Formula & Space group & Method & Remark & E_mix (ref. Ca₃Ag₃PSb₂ and Ca₃Au₃PSb₂, both P6̄) [meV/atom] \\
\hline
Ca₃AgAu₂PSb₂ & Pm, monoclinic & AM05 & doubtful: it includes the strain energy of another functional's geometry & 0.091 \\